Simulation summary

Crystal, Symmetry, Case, Functional, WF [eV]
RhNi2Ge3 (001), "Cmmm, orthorhombic", NM calculation, DFT-r2SCAN, 4.8
Al3Cu (101), "P4/mmm, tetragonal", -, DFT-r2SCAN, 4.2
CsThIr4Ge4, P4/mmm, (001) surface, DFT-r2SCAN, 0.9
HfTaSnB3, Cmcm, (010) surface, DFT-r2SCAN, 5.0
Nd5NSe4, C2/m, (11-1) surface, DFT-PBEsol, 2.8
Pd2Co2Ta3 (110), "I4/mmm, tetragonal", -, DFT-r2SCAN, 4.6
W5Sc2B7 (010), "Cmcm, orthorhombic", -, DFT-r2SCAN, 3.8
BiCe2O6 (103), "I4/mmm, tetragonal", -, r²SCAN+rVV10, 5.9